DFT results

* the gas-phase dissociative electron attachment e⁻ + RuFCl3 → RuFCl2⁻ + Cl: B2GP-PLYP-D3(BJ)//ωB97X-D3(BJ) (remark: not checked against measurements; a ground state's spin is unsure) thermochemical threshold at 0 K -1.05 eV
* Ti in place of one Cu atom 1.8 Å below the Cu(100) surface: rev-vdW-DF2 height h of Ti above the top atoms of the bare surface -1.67 Å, off-center displacement of Ti 0.09 Å, d_min(Ti–Cu) 2.55 Å, Bader charge of the titanium atom 1.23 e, max. host atom displacement 0.12 Å
* H/Si(100)-(2×1) (1 ML, one H per dimer atom), surface Si atom (bonded to H and 2 Si, and to O of the adsorbate; 0.1 Å above the adsorbate-free surface's top heavy atom) beside reacted acetic acid (inserted into a surface Si-Si bond), adsorbed at an areal density of 0.85/nm²: PBEsol ΔSCF on r2SCAN+rVV10 geometries (remark: other products may be lower) Si 2p3/2 XPS binding energy referred to the vacuum level of the surface before adsorption and calibrated to a single measured peak 105.00 eV, Si 2p3/2 binding energy shift relative to the substrate peak 1.01 eV
* substitutional S on the Ni site at the Σ3 (111)[1-10] symmetric tilt grain boundary in NiSi2 (fluorite structure), area per solute atom of 0.88 nm²: r2SCAN (remark: not checked against measurements; the solute relaxes over 1 Å off that site) energy change on moving the solute from a substitutional site in bulk NiSi2 to the most stable segregation site -2.46 eV
* the aqueous oxidation of the Si-Si bond of SiH(OH)2-SiH3 (a cluster model of silicon) by peracetic acid, 3 further explicit waters, etchant at 1 mol/L, multistep oxidation: ωB97M-V/C-PCM//B3LYP-D4 (remark: this method missed its lab check) ΔGRC relative to isolated reactants (T = 25 °C) 20.7 kJ/mol, ΔG(INT) vs. separated reactants (adduct, 25 °C) 80.5 kJ/mol, ΔG(TS2) vs. separated reactants (Si–O formation, Si–Si and O–O scission, H transfer, 25 °C) 76.7 kJ/mol, Gibbs free energy of the product complex relative to the separated reactants at 25 °C -540.2 kJ/mol
* amorphous SiO2 with 4.1 OH/nm², reaction O-H* + SiH(NMe2)3 → O-SiH(NMe2)2* + HNMe2 (SiH(NMe2)3 = tris(dimethylamino)silane) at a full inhibitor layer of (dimethylamino)trimethylsilane (bound by SiMe3(NMe2) + H* → SiC3H9* + C2H7N; 2.8 per nm²), less one molecule per cell,, 10 Pa gas pressure, 1.45 nm² cell: transition-state theory on HSE06-D3(BJ)//r2SCAN+rVV10 (remark: not checked against measurements; a higher saddle may lie on the way; an unconfirmed saddle; one patch of a glass that a learned potential made; the slab has a lower form; with estimated vibrations) Arrhenius activation energy of the surface reaction starting from the adsorbed state at 250 °C 1.04 eV, log10 of the forward rate constant from the adsorbed state (s⁻¹) at 250 °C 1.2, log10 of the fraction of impinging molecules that react at 250 °C -10.9
* excess Mo atom in non-crystalline TaC, initial guess: largest voids, structure relaxed, mean across sites: r2SCAN (remark: this method missed its lab check; a learned potential made the glass; a lower path may be missing; the glass settled further at some sites; single hops understate the barrier to diffusion) activation energy of the lowest-barrier elementary jump 1.96 eV, saddle-point energy of the lowest-barrier hop relative to bulk Mo 1.58 eV
* amorphous In-Ga-Zn-O (In:Ga:Zn = 1:3:6), O atom (bonded to 1 In, 1 Ga and 2 Zn at 1.86 to 2.19 Å), defect-free quenched configuration #4: r2SCAN with semicore states (remark: such values missed their lab check; a learned potential made the glass) electric quadrupole coupling constant C_Q of the O-17 nucleus 3.56 MHz
* cyclo[C(C)CHCHCHCH] on Ni-terminated δ-Ni2Si(100) (axes b < a < c): optB88-vdW//rev-vdW-DF2 (remark: the same calculation in rev-vdW-DF2 missed its lab check) formation energy ΔEf with respect to gaseous CH4 and H2 7.08 eV
* neutral Ag atom interacting with a neutral In atom in vacuum, lowest of the calculated electronic states: scalar-relativistic r2SCAN energy gap between the two lowest electronic configurations found at 0.5 Å 0.29 eV, energy gap between the two lowest electronic configurations found at 0.6 Å 0.57 eV, energy gap between the two lowest electronic configurations found at 0.7 Å 0.92 eV, energy gap between the two lowest electronic configurations found at 0.9 Å 0.57 eV, energy gap between the two lowest electronic configurations found at 1 Å 0.26 eV, energy gap between the two lowest electronic configurations found at 1.1 Å 0.80 eV
* reaction tmm* → CH2C(CH)CH2* + H* on Al-terminated RuAl(100), tmm: trimethylenemethane: rev-vdW-DF2 C-H bond length in the transition state (breaking bond) 1.42 Å, absolute value of the transition-state imaginary frequency, frozen slab 729 cm⁻¹, Bader charge on the adsorbate in the transition state (net) -1.98 e, change in forward activation energy on including zero-point energy -0.18 eV
* reaction RhCp(CO)2* + H* → Rh(CO)2* + CpH* on Rh(111): optB88-vdW//rev-vdW-DF2 (remark: this method puts whole depositions too far uphill) energy change of the surface reaction, each species adsorbed on its own -0.14 eV
* rutile cell of 8 TiO2 formula units in which 1 Sc and 1 P occupy Ti sites, space group Cm, lowest-energy configuration sampled, fully relaxed at zero pressure, a ≤ b in the parent rutile frame: PBEsol (remark: not checked against measurements; undoped rutile TiO2 comes out much too soft; includes local shifts around the defects) average polar displacement of Ti along a 0.029 Å, average Ti polar off-centering along b 0.029 Å, c component of the average Ti polar displacement 0.033 Å
* amorphous form of InGaZnO4, hydroxyl's O at interstitial H (charge +1): r2SCAN with half a core hole (remark: such values missed their lab check; a learned potential made the glass; some sites aren't minima in HSE06; some sites include a lasting rearrangement of the glass) O K-edge XANES centroid over 528–548 eV, mean of the 4 sites coordinated to 1 In and 1 Zn, with 1 eV broadening and energies calibrated to the measured ZnO peak 539.93 eV, O K-edge XANES centroid over 528–548 eV, mean of the 11 sites coordinated to 1 In and 2 Zn, with 1 eV broadening and energies calibrated to the measured ZnO peak 540.19 eV, O K-edge onset shift relative to the same atom without the defect, averaged over 61 sites 2.03 eV, chemical shift of the O K absorption edge onset relative to the same atom with no defect (bottom of the range over 61 sites) 0.95 eV, shift of the O K-edge absorption threshold with respect to the same atom in the absence of the defect, maximum across 61 sites 2.96 eV, 1σ spread in the O K-edge onset shift across 61 sites 0.38 eV
* gaseous Se(OMe), name: methoxoselenium: ωB97M-V without VV10//ωB97X-D3(BJ) (remark: not checked against measurements) mean static electronic polarizability volume α′ 6.96 Å³
* gas-phase dissociation SiMe(vinyl)⁻ → SiMe⁻ + C2H3: ωB97M-V//ωB97X-D3(BJ) (remark: not checked against measurements) energy change on dissociation at 0 K 3.63 eV
* a-SiCN:H with 39 at.% H (modeled as Si36N22C28H54), reaction Si-H + H2 → Si-H + H2 of one molecule with one Si-H bond, scissile bond 1.49 Å, one site picked for a low-lying TS, Si reaction center bound to 1 H, 2 N and 1 C, departing H bound to 1 Si: rev-vdW-DF2 on r2SCAN+rVV10 geometries (remark: not checked against measurements; the glass is a bond-switching model) ΔE(free molecule + empty glass → pre-reaction complex) -0.13 eV
* BeI2 → BeI + I (gas phase): r2SCAN-D4//ωB97X-D3(BJ) (remark: not checked against measurements) bond strength (BDE, 0 K) 3.89 eV
* gas-phase reaction Zr(CH3O)(MeCp)2(CH3) → Zr(MeCp)2(CH3) + CH3O: r2SCAN-D4//PBE0-D3(BJ) (remark: not checked against measurements) reaction enthalpy at 298 K 406.6 kJ/mol
* amorphous In-Ga-Zn oxide (In:Ga:Zn = 2:1:2), Ga atom (bonded to 4 O; 2.29 Å from the defect) at interstitial H (charge +1; as a hydroxyl; nearest metals Ga at 2.3 Å, Ga at 2.5 Å, Zn at 2.7 Å, Ga at 3.3 Å and In at 3.3 Å): r2SCAN (remark: such values missed their lab check; a learned potential made the glass; includes a lasting rearrangement of the glass) ⁷¹Ga NMR quadrupolar coupling parameter C_Q 20.5 MHz, asymmetry parameter η of the electric field gradient tensor 0.69
* a-SiO2 of ordinary density, built by bond switching, containing one interstitial Zn atom, average of the lowest-energy sites of the cells: PBEsol on r2SCAN geometries (remark: not checked against measurements; the glass is a bond-switching model) (+2/0) charge transition level above the VBM 2.13 eV
* CsCl-type AgLi, no grain boundaries, completely diffuse surface scattering, orientation average: r2SCAN + SOC + a Boltzmann size-effect model (remark: not checked against measurements; its bulk resistivity comes from a calculation that missed its lab check) resistivity of a 5 nm wide square wire at 295 K 28.0 uOhm cm, resistivity of a 10 nm wide square wire at 295 K 17.9 uOhm cm, resistivity of a 20 nm wide square wire at 295 K 12.7 uOhm cm, resistivity of a 50 nm wide square wire at 295 K 9.61 uOhm cm
* third transition state in the aqueous cleavage of the Si-N bond of Si(NH2)3-NHSiH3 (a cluster model of silicon nitride) by H2O2 (keeping its O-O bond), 3 further explicit waters, etchant at 1 mol/L, associative path; at this point: Si-N breaks: ωB97M-V/SMD//B3LYP-D4 WBI of the Si–N bond to the leaving group 0.06, partial charge on the central Si from IAO population analysis 1.80 e, IAO charge q(N) of the leaving atom -1.03 e
* CH3C(C)C(C)CHCHCC adsorbed on Ru(0001): r2SCAN+rVV10//rev-vdW-DF2 (remark: the same calculation in rev-vdW-DF2 missed its lab check) formation energy ΔEf with respect to gaseous CH4 and H2 9.80 eV